Simulation summary

Calculations on SrMg₂Sn₂ [I4/mmm, no. 139] with optB86b-vdW yield an enthalpy of formation of -0.3 eV per atom.

Calculations on ordered Mg₀.₅Zn₀.₅SiSb₁.₅P₀.₅ [P1, no. 1] (-0.8% axial strain in the [001] direction) with hybrid DFT (HSE06) yield a cell length a of 6.005 Å, a unit-cell parameter b of 6.100 Å, a unit-cell edge length c of 7.057 Å, a mass density of 4.295 g/cm³, an avg. NN distance r_NN of 2.436 Å and a minimum first-shell distance around Si of 2.272 Å.